First-principles data

r2SCAN run on amorphous oxide of Ga and Zn in the atomic ratio 1:1, 90 O atoms, pristine structure from quench run 5 (remark: such values missed their lab check; a learned potential made the glass) finished: mean abs(C_Q) of O-17 over all sites = 4.35 MHz, average magnitude of C_Q(¹⁷O) for the 63 O atoms bonded to 3 metals = 4.93 MHz, average magnitude of C_Q(¹⁷O) for the 27 O atoms bonded to 4 metals = 3.01 MHz